* Pd₂NbZr₇ (Amm2, no. 38): r2SCAN meta-GGA formation energy -0.24 eV per atom